Calculated properties

Calculations on RuRh (space group Pm-3m, no. 221) with SCAN (remark: doubtful) yield an average volume per atom of 14.4 A^3/atom.
With HSE06@PBE, we obtain for Se2S (space group C2, no. 5) a calculated band gap of 1.60 eV.